First-principles data

RuNi5Cu2 (space group P-6m2), at 2.5 GPa by DFT (PBEsol) => density of states within about 0.2 eV of the Fermi energy 1.601 states/eV per atom, spin polarisation near the Fermi level -63.97 %, largest on-site spin moment 0.722 μB
Cd3SnS3Se (space group P4/mmm) by MS2 (remark: doubtful: it includes the strain energy of another functional's geometry) => E_form -0.49 eV/atom
Co3In2 (space group P4/mmm) by DFT (PBEsol) => magnetic moment per atom 0.40 Bohr magnetons per atom
TaCu (space group P4/mmm) by r2SCAN meta-GGA => spectral reflectance at 589 nm 51.41 %, n(589 nm) 2.351, k at 589 nm 2.850, n(193 nm) 1.788, k at 193 nm 1.996
NiAgSn2 (space group P2_1/m), -4.5% uniaxial deformation along [010] by DFT (PBEsol) => density of states within about 0.2 eV of the Fermi energy 0.373 states/eV per atom, strain energy 2.201 meV/atom, axial stress under uniaxial loading (tensile positive) -0.765 GPa
Ca3BeN2O (space group P4/mmm) by TM => conduction-band effective mass 0.34 m_e
Sc3Sn (space group Pm-3m) by SCAN => spectral reflectance at 589 nm 52.13 %, n(589 nm) 2.898, k at 589 nm 3.004, n(193 nm) 1.057, k at 193 nm 2.292
SrScIr2Ga2 (space group P-3m1) by HSE06 hybrid DFT => E_form -0.79 eV/atom
Au3Ni4 (space group C2/m), spins ferromagnetic by r2SCAN meta-GGA => E_form 0.12 eV/atom
PtV2S6 (space group C2/m), pressurized to 6 GPa by DFT-LDA => density of states within about 0.2 eV of the Fermi energy 0.216 states/eV per atom
C18H8N4O2 (space group C2/m), pressurized to 4 GPa by DSH => theoretical E_g 3.03 eV
AlB4Sb3As2 (space group R3m), +0.75% uniaxial deformation along [11-20] by DFT (PBEsol) => a 3.597 Å, c-axis length 47.44 Å, density ρ 5.463 g cm⁻³, average nearest-neighbor distance ⟨d_NN⟩ 2.206 Å, shortest bond length from As to its first coordination sphere 2.062 Å, maximum first-shell bond length around arsenic 2.182 Å
La2PdGa3 (space group Fmmm), with the lattice vectors of Sr2PdGa3 by DFT (PBEsol) => theoretical E_g 0.00 eV
ZrMo2SiC4 (space group P3m1) by MS-PBEl => E_form 0.15 eV/atom
SeO2 (space group Pmc2_1) by r2SCAN+D3(BJ) => threshold energy for strong absorption (10 per micrometer) 4.460 eV, spectral reflectance at 589 nm 13.64 %, n(589 nm) 2.171, k at 589 nm 0.000, n(193 nm) 2.264, k at 193 nm 1.367 [expt.: SeO2 (P42/mbc): refractive index = 1.76 (at 589 nm)]
Na2RuBr6 (space group R-3), with the lattice vectors of Ag2RuBr6 by HSE06 hybrid DFT => magnetic moment per atom 0.22 Bohr magnetons per atom